First-principles data

formula	space group	functional	remark	formation energy [eV/atom]
tetragonal V$_{2}$Cu$_{3}$Zn	#123	PET-OMAD-S (machine-learned potential)	-	0.03
orthorhombic YCoIn$_{2}$	#63	HSE06	-	-0.21
rhombohedral Ge$_{2}$ScSbSe$_{5}$	#160	r2SCAN+rVV10	-	-0.66
rhombohedral ZnAl$_{2}$GeO$_{6}$	#146	PBEsol	-	-2.36
orthorhombic PtGeS	#29	LDA	doubtful: it includes the strain energy of another functional's geometry	-0.73
monoclinic SrCaLi$_{2}$HfSe$_{5}$	#8	rev-vdW-DF2	doubtful: it includes the strain energy of another functional's geometry	-1.62
trigonal MgYCuP$_{2}$	#156	r2SCAN+SOC	doubtful: it includes the strain energy of another functional's geometry	-1.07
orthorhombic Hf$_{3}$SiC	#63	r2SCAN	-	-0.89
orthorhombic AgCu	#38	MS-PBEl	doubtful: it includes the strain energy of another functional's geometry	0.37
trigonal WCuAl	#151	SevenNet-l3i5 (machine-learned potential)	-	0.05
orthorhombic Na$_{2}$PdPtP$_{2}$S$_{8}$	#69	r2SCAN+D3(BJ)-ATM	-	-0.73
monoclinic Ba$_{2}$Ca$_{2}$AgAu$_{3}$Bi$_{4}$	#8	HSE06	doubtful: it includes the strain energy of another functional's geometry	-0.79